Task: estimate the r2SCAN+U result for NiSiF6 (space group R-3) (remark: without LO-TO splitting).
Answer: highest-frequency Γ mode without LO–TO splitting 711 1/cm

Q: What does HSE06 + spin-orbit coupling give for hole transport in Cu2CdGeTe4 (space group I-42m)?
A: The highest power factor normalised by the relaxation time at room temperature is 4.8 ×10¹⁰ W/(m K² s), the highest power factor normalised by the relaxation time at 600 K is 15 ×10¹⁰ W/(m K² s) and the highest power factor normalised by the relaxation time at 900 K is 30 ×10¹⁰ W/(m K² s).